crystal & space group & functional & remark & largest atomic magnetic moment [μ_B] & saturation magnetic polarisation J_s [T] & magnitude of the spin polarisation P at the Fermi energy [%] & FM stabilisation energy against the most favourable competing order [meV per magnetic atom] \\
\hline
Ce₃EuErN₅ & #160 & r²SCAN & 4f moments left out; the magnetic order is undecided & 6.52 & 0.00 & 0.00 & -1 \\